Calculated properties

Gallium-site magnesium in orthorhombic CuGaSeS in I2₁2₁2₁ was studied in HSE06, where its (0/1-) CTL above the VBM equals 0.06 eV and its (0/1-) CTL below the CBM equals 1.68 eV. Y on Cd's site in AgCdInS3 in Cm was studied in DD-RSH-CAM, where its (1+/0) CTL above the VBM equals 1.70 eV and its (1+/0) CTL below the CBM equals 0.02 eV. Within HSE06, scandium-site chromium in ScAlO₃ perovskite in Pnma is found to have a (2+/1+) CTL above the VBM of 0.23 eV, a (2+/1+) CTL below the CBM of 6.34 eV, a (1+/0) CTL above the VBM of 1.11 eV, a (1+/0) CTL below the CBM of 5.46 eV, a (0/1-) CTL above the VBM of 4.00 eV and a (0/1-) CTL below the CBM of 2.57 eV. Within r2SCAN+rVV10 with HSE06 band edges, the phosphorus self-interstitial in trigonal SrCa₂P₂ in P-3m1 (remark: further charges may be stable) is found to have a (1-/2-) CTL above the VBM of 1.90 eV, a (1-/2-) CTL below the CBM of 0.42 eV, a (2-/3-) CTL above the VBM of 2.01 eV and a (2-/3-) CTL below the CBM of 0.31 eV. The bromine self-interstitial in monoclinic NaBr·2H₂O in P2₁/c was studied in HSE06, where its (1+/0) CTL above the VBM equals 1.99 eV, its (1+/0) CTL below the CBM equals 3.75 eV, its (0/1-) CTL above the VBM equals 2.15 eV and its (0/1-) CTL below the CBM equals 3.59 eV. Within r2SCAN+rVV10 with HSE06 band edges, F on O's site in CrO3 in Ama2 (site 4b at 0.25 0.28 0.13) is found to have a (1+/0) CTL above the VBM of 1.69 eV and a (1+/0) CTL below the CBM of 1.72 eV. Within HSE06, yttrium-site magnesium in triclinic SrY₂Si₃O₁₀ in P-1 (Wyckoff site 2i, x = 0.34, y = 0.24, z = 0.69) (remark: further charges may be stable) is found to have a (0/1-) CTL above the VBM of 1.03 eV and a (0/1-) CTL below the CBM of 5.79 eV. A vacant hydrogen site in monoclinic Mg(NH₃)₂Cl₂ in C2/m (8j site at (0.19, 0.4, 0.86)) was studied in DD-RSH-CAM (remark: The perfect crystal gains by a distortion that a defect or a carrier set off in another calculation, so it is probably unstable at 0 K, and these numbers are for the undistorted form), where its (1+/0) CTL above the VBM equals 2.64 eV, its (1+/0) CTL below the CBM equals 6.03 eV, its (0/1-) CTL above the VBM equals 4.99 eV and its (0/1-) CTL below the CBM equals 3.68 eV. Within HSE06, a hydrogen interstitial in tetragonal Al₂CS in P-4m2 is found to have a (1+/0) CTL above the VBM of 1.15 eV and a (1+/0) CTL below the CBM of 0.04 eV. Within r2SCAN with HSE06 band edges, a vacant zirconium site in perovskite CaZrS₃ is found to have a (4+/2+) CTL above the VBM of 0.38 eV, a (4+/2+) CTL below the CBM of 1.65 eV, a (2+/0) CTL above the VBM of 0.59 eV, a (2+/0) CTL below the CBM of 1.44 eV, a (0/4-) CTL above the VBM of 1.11 eV and a (0/4-) CTL below the CBM of 0.91 eV. Within r2SCAN+rVV10 with HSE06 band edges, oxygen-site fluorine in triclinic AuSeO₃ in P-1 (Wyckoff site 2i, x = 0.39, y = 0.06, z = 0.82) is found to have a (1+/0) CTL above the VBM of 1.17 eV, a (1+/0) CTL below the CBM of 1.11 eV, a (0/1-) CTL above the VBM of 1.58 eV and a (0/1-) CTL below the CBM of 0.70 eV. A vacant barium site in orthorhombic Ba₂MgBiSb in Cmc2₁ (4a (0, 0.03, 0)) was studied in HSE06, where its (1-/2-) CTL above the VBM equals 0.17 eV and its (1-/2-) CTL below the CBM equals 1.02 eV.